Calculated properties

H interstitial in an amorphous In-Nb mixed oxide (In:Nb = 5:1 by moles of metal), two H–In bonds (1.85 Å, 2.02 Å), first O neighbour of H at 2.55 Å, defect in the -1 charge state | DFT-r2SCAN (remark: a learned potential made the glass; this method's wavenumbers just missed their lab check) | highest harmonic wavenumber of H: 1380 cm^-1 | net atomic charge of H from Bader analysis: -0.42 e